formula, symmetry, system, theory, remark, result
tetragonal NiCo4PdCu2, No. 123, -, r2SCAN, -, lattice parameter a 3.496 Å; c 7.582 Å; crystal density 9.462 g/cm^3; average nearest-neighbor distance 2.472 Å; average bond length from Ni to its 12 closest atoms 2.504 Å
monoclinic In2Au4Sb, No. 11, "neutral In-on-Au antisite (10-fold site), 28-atom supercell", r2SCAN, -, electronic density of states near the Fermi level (within about 0.4 eV) 0.387 states/eV per atom
RuZn4, I4/m, "(110) surface, 17.7 Å film", HSE06, doubtful: it includes the strain energy of another functional's geometry, surface formation energy 0.95 J m⁻²
monoclinic Al6Cu6Ca, No. 12, "neutral missing Al atom (site 3 of 3), 26-atom supercell", PBEsol, -, electronic density of states near the Fermi level (within about 0.4 eV) 0.358 states/eV per atom
W5Mo4, -, "(100) film, about 9 Å thick, with Ru for the outermost W", HSE06, -, electronic density of states near the Fermi level (within about 0.2 eV) 0.558 states/eV per atom
orthorhombic In5AuPd6, No. 71, -, PBEsol, -, lowest optical-branch frequency at the BZ center (negative for an imaginary mode) 14.54 cm⁻¹
monoclinic ordered In0.5Ga0.5P0.375As0.625, No. 6, "neutral As-on-In antisite (site 4 of 4), 32-atom supercell, referenced to the pure elements", r2SCAN+D3(BJ)-ATM+SOC, doubtful: it includes the strain energy of another functional's geometry, defect formation energy 1.83 eV
monoclinic Al2GaSb3(0 1 0) slab, No. 9, 6.5 Å thick film, LDA, -, ionization potential 5.05 eV